Calculated properties

crystal	space group	method	incompressibility [GPa]
CaY2Te2Se2	No. 10	DFT-r2SCAN	40
Sb4Te3	No. 166	r2SCAN+D4	31
Hf2CN	No. 166	DFT-r2SCAN	264
NaInO2	R-3m	DFT-r2SCAN	105
RaPd2P4	I4/mmm	DFT-r2SCAN	94
TaCu3	P4/mmm	DFT-r2SCAN	179
MnGaGe	No. 129	DFT-r2SCAN	76
LaNiSi	I41md	DFT-r2SCAN	97
Zr4Co4Si7	No. 139	DFT-r2SCAN	188
BaCaNI	No. 166	r2SCAN+rVV10	48
In2Zr3Te6	No. 12	r2SCAN+rVV10	33
ScTiCo2	No. 225	DFT-r2SCAN	129